Calculated properties

Ti-Nb-Ni-Sn compound Ti4NbNi5Sn5 [R3m]; DFT (r2SCAN); elastic stiffness C11 240 GPa; elastic stiffness C12 89.4 GPa; elastic stiffness C13 92.6 GPa; elastic stiffness C33 237 GPa; elastic stiffness C44 78.9 GPa; elastic stiffness C14 4.6 GPa
Nd4N2Te3 [Pnma]; r2SCAN+rVV10; mean Bader atomic volume of neodymium 20.7 Å³; mean Bader atomic volume of nitrogen 16.9 Å³; mean Bader atomic volume of tellurium 42.8 Å³
cesium silver zirconium selenide Cs2Ag2ZrSe4 [C222]; r2SCAN+rVV10; a-axis hole mass m_h,a 0.64 m_e; hole effective mass along [001] 0.70 m_e; b-axis hole effective mass 5.4 m_e
lanthanum gadolinium oxide LaGdO3 [Pnma]; DFT (r2SCAN); abs(C_Q) for Gd 279 MHz; highest pure quadrupole resonance frequency of gadolinium 148 MHz
CaMnFeP2 [I-4m2]; DFT (r2SCAN); mean imaginary part of the interband dielectric function from 800 to 2500 nm 18
Y-Ir-Pt-Al compound Y2Ir3PtAl4 [P-4m2]; DFT (r2SCAN); reflectance dip wavelength 550 nm; reflectance at the local minimum of the reflection spectrum 50 %
Y4NiIr3 [Pmmm]; DFT (r2SCAN); (ρλ)_max (worst transport axis) 20.4 ×10⁻¹⁶ Ω m²
mercury nickel chloride HgNiCl5 [C2/c]; hybrid DFT (HSE06); maximum absolute site-projected moment within Ni spheres 1.07 Bohr magnetons
calcium tin sulfide Ca4SnS5 [I4/mmm]; r2SCAN + SOC; valence-band spin-splitting energy 0.00 meV; spin-splitting parameter α of the valence band 0.00 eV Å; CB spin splitting 0.00 meV; spin-splitting parameter α of the conduction band 0.00 eV Å
thallium radium oxide Tl2Ra3O6 [I4/mmm]; DFT (r2SCAN); main component V_zz of the EFG tensor at Tl 3.98 ×10²¹ V/m²; Tl quadrupolar asymmetry parameter η_Q 0.00
Ba6N3H2Cl [P-3m1]; r2SCAN+rVV10; valence-band separation E_v1 − E_v2 0.01 eV
sodium silver chloride NaAg3Cl6 [Cmmm]; r2SCAN+rVV10; C_abs/V of a small sphere in water (400–700 nm) 15 μm²/μm³; C_abs/V of a small sphere in water (700–1350 nm) 18 μm²/μm³